Computed values

At the DFT (LDA) level, the (1 1 0) surface of In2Zn4Zr3 [C2/m] (7.9 Å thick film) shows a work function of 4.42 eV. At the DFT-PBEsol level, the (11-20) surface of ZrHf3CN2 [R3m] (6.4 Å thick film) shows a surface energy of 2.74 J/m^2. At the r2SCAN+SOC level, a Sn_Sb center in ScYSb2 [R-3m] (1 out of 14) shows a N(E) within ~0.4 eV of EF of 0.193 states/eV per atom. At the DFT-r2SCAN level, Al5CoIr4 [P4/mmm] shows a N(E) within ~0.2 eV of EF of 0.167 states/eV per atom, a spin polarization P close to the Fermi level of 39.37 % and a largest single-site spin moment (m_max) of 0.794 μB. According to rev-vdW-DF2, the (0 0 1) surface of Sn2Au3Ge2 [C2/m] (12.5 Å thick film) (remark: doubtful: it includes the strain energy of another functional's geometry) has a surface energy of 0.85 J/m^2. At the DFT-PBEsol level, N substituting for O (site 3 of 3) in KLaTi2O6 [P4/mmm] (16.7% N) shows an a-axis lattice constant of 3.896 Å, a lattice parameter c of 7.929 Å, a mean distance between the dopant and its 2 nearest neighbours of 1.945 Å and a change in average atomic volume of 2.065 %. At the DFT-r2SCAN level, the (11-20) surface of GdRbO2 [R-3m] (3.5 Å thick film) shows an ionisation energy of 3.50 eV. According to DFT-PBEsol, a (110) film of Cr3V5 (thickness ~8 Å, Mo replacing the outermost Cr atoms) (remark: doubtful) has a N(E) within ~0.2 eV of EF of 0.831 states/eV per atom.